Compound & Space group & Case & Theory & Result \\
\hline
Mg$_2$ZnHgSSe$_3$ & Pm & at 2 GPa & PBEsol & calculated smallest direct gap 0.917 eV \\
Zn$_6$STe$_5$ & P3m1 & biaxial ε$_∥$ = -1.5%, (10$\bar{1}$0) plane & HSE06 & calculated smallest direct gap 1.423 eV; E$_{strain}$ 4.260 meV per atom; average in-plane normal stress (+ tensile, − compressive) -1.472 GPa \\